DFT results

With vdW-DF-cx, we obtain for a freestanding sheet of molybdenum(VI) oxide-II in P2₁/m, monoclinic (2-layer stack) a hole mass (harmonic mean over directions) of 1.190 m_e.
With DFT-PBE, we obtain for MgCdZn₂O₄ in I4̄2m, tetragonal a hole mass (harmonic mean over directions) of 0.566 m_e.
Calculations on lutetium niobate in P2/c, monoclinic with DFT-PBE yield a hole mass (harmonic mean over directions) of 1.691 m_e.
With r2SCAN+D3(BJ), we obtain for HfPtS₄ in P2/m, monoclinic (remark: doubtful: the cell's symmetry or starting geometry may have kept it from a lower structure) a hole mass (harmonic mean over directions) of 0.665 m_e.
Calculations on a freestanding sheet of orthorhombic antimony triselenide in Pnma, orthorhombic (thickness 1 layer) with r2SCAN+D3(BJ) (remark: doubtful) yield a hole mass (harmonic mean over directions) of 0.588 m_e.
Calculations on In₃Se₂S in Cm, monoclinic with vdW-DF2 yield a hole mass (harmonic mean over directions) of 0.125 m_e.
Calculations on a freestanding sheet of WMoSSe₃ in Cm, monoclinic (2-layer stack) with GLLB-SC yield a hole mass (harmonic mean over directions) of 1.370 m_e.
With DFT-PBEsol, we obtain for MgCd₂C₃N₆ in C2/m, monoclinic a hole mass (harmonic mean over directions) of 0.869 m_e, a shear modulus (Hill average) of 26.48 GPa, a Young's modulus (Hill average) of 72.93 GPa, a highest zone-centre vibration of the computed cell of 2073 cm⁻¹, an energy of mixing from MgCN2 and CdCN2 in the R-3m structure of 3.400 meV/atom and a Poisson's ratio (Hill average) of 0.377.
With PBE+D3(BJ), we obtain for a freestanding sheet of GeAsSe in Pnna, orthorhombic (2-layer stack) a hole mass (harmonic mean over directions) of 0.985 m_e.
Calculations on Ge₂BiSbTe₅ in Cm, monoclinic with DFT-r2SCAN (remark: doubtful: the gap is so narrow that the bands may be inverted) yield a hole mass (harmonic mean over directions) of 0.087 m_e.
With DFT-r2SCAN, we obtain for Ti₂N₂O in Cmc2₁, orthorhombic (remark: doubtful) a hole mass (harmonic mean over directions) of 1.826 m_e.
With WC, we obtain for ScBiAlGaO₆ in R3, rhombohedral a hole mass (harmonic mean over directions) of 1.639 m_e.
Calculations on Y₂Sc₂InN₅ in I4mm, tetragonal with DFT-PBEsol (remark: doubtful: the gap is so narrow that the bands may be inverted) yield a hole mass (harmonic mean over directions) of 0.379 m_e.
Calculations on a freestanding sheet of boron nitride in P6̄m2, hexagonal (thickness 1 layer) with GLLB-SC yield a hole mass (harmonic mean over directions) of 0.807 m_e.
Calculations on BeAgGaS₃ in P1̄, triclinic with DFT-PBE yield a hole mass (harmonic mean over directions) of 1.422 m_e.
Calculations on Mg₈TeS₃Se₄ in R3̄m, rhombohedral with DFT-PBEsol yield a hole mass (harmonic mean over directions) of 0.359 m_e, a highest zone-centre vibration of the computed cell of 371.7 cm⁻¹, an energy of mixing from Mg2SSe and Mg2TeSe in the R-3m structure of 30.09 meV/atom, a shear modulus (Hill average) of 44.87 GPa, a Young's modulus (Hill average) of 109.8 GPa and an elastic constant C11 of 125.8 GPa.
Calculations on ScGa₃O₆ in R3, rhombohedral with WC yield a hole mass (harmonic mean over directions) of 1.961 m_e.
With revPBE, we obtain for Sr₂ZnTeO₆ in Fm3̄m, cubic a hole mass (harmonic mean over directions) of 1.105 m_e.
Calculations on MgIn2TiN4 in P-6m2 with DFT-PBEsol yield a hole mass (harmonic mean over directions) of 0.328 m_e, a shear modulus (Hill average) of 50.52 GPa, a Young's modulus (Hill average) of 136.5 GPa, an elastic constant C11 of 240.3 GPa and an elastic constant C12 of 189.2 GPa.
Calculations on a sheet of PbF4 in I4/mmm (3 layers) with r2SCAN+D3(BJ) (remark: doubtful) yield a hole mass (harmonic mean over directions) of 7.728 m_e.
Calculations on a freestanding sheet of InSbSe₃ in R3m, rhombohedral (2-layer stack) with r2SCAN+D4 yield a hole mass (harmonic mean over directions) of 0.485 m_e.
Calculations on Sc₂OSSe in P6₃mc, hexagonal with DFT-PBEsol yield a hole mass (harmonic mean over directions) of 0.429 m_e, a shear modulus (Hill average) of 45.98 GPa, a Young's modulus (Hill average) of 118.8 GPa, an elastic constant C11 of 180.6 GPa and an elastic constant C12 of 82.28 GPa.
Calculations on Mg4ZnS3Se2 in Cm with TASK yield a hole mass (harmonic mean over directions) of 0.949 m_e.
With r2SCAN+rVV10, we obtain for Hf₂TiSiO₈ in Imm2, orthorhombic a hole mass (harmonic mean over directions) of 1.761 m_e.
Calculations on Sc₄AlInN₆ in Cmmm, orthorhombic with DFT-PBEsol (remark: doubtful) yield a hole mass (harmonic mean over directions) of 0.354 m_e.
Calculations on In2Al3P5 in Imm2 with DFT-PBEsol yield a hole mass (harmonic mean over directions) of 0.286 m_e, a shear modulus (Hill average) of 39.87 GPa and a Young's modulus (Hill average) of 102.3 GPa.
Calculations on MgGeTiSnO₆ in R3, rhombohedral with PBEsol+U yield a hole mass (harmonic mean over directions) of 1.734 m_e and an energy of mixing from MgGeSn2O6 and MgGeTi2O6 in the R3 structure of 9.110 meV/atom.
With DFT-PBE, we obtain for ordered Ba₀.₅Sr₀.₅F₂ in R3̄m, rhombohedral (remark: doubtful) a hole mass (harmonic mean over directions) of 4.085 m_e.
Calculations on Hf₆SnSiO₁₆ in C2/m, monoclinic with TPSS yield a hole mass (harmonic mean over directions) of 2.414 m_e.
Calculations on scandium aluminate in R3c, rhombohedral with LAK yield a hole mass (harmonic mean over directions) of 1.134 m_e.
Calculations on a freestanding sheet of WSSe in R3m, rhombohedral (thickness 1 layer) with PBE+D3(BJ) yield a hole mass (harmonic mean over directions) of 0.467 m_e.
With DFT-PBE, we obtain for In₂Al₃As₄Sb in Cm, monoclinic a hole mass (harmonic mean over directions) of 0.105 m_e, a shear modulus (Hill average) of 31.59 GPa, a Young's modulus (Hill average) of 79.55 GPa, a highest zone-centre vibration of the computed cell of 339.6 cm⁻¹, a Poisson's ratio (Hill average) of 0.259 and a Vickers hardness (empirical estimate) of 4.770 GPa.